Crystal	Space group	Case	Theory	Remark	Result
Ge₃C₂	#8	-	GFN1-xTB (tight binding)	-	V/N 14.8 A^3/atom
Ag(1 1 1) surface	-	12.0 Å film	PBE	-	mean nearest-neighbor separation 2.922 Å; slab thickness d between the centres of the outermost atoms 9.529 Å; shortest interatomic distance 2.917 Å
ZrO2	-	(100) film, about 9 Å thick	PBE	-	CBM depth below vacuum 2.16 eV
bcc K(0 0 1) surface	-	10.4 Å film	WC	doubtful	near-Fermi-level density of states (DOS, window half-width ≈ 0.2 eV) 1.036 states/eV per atom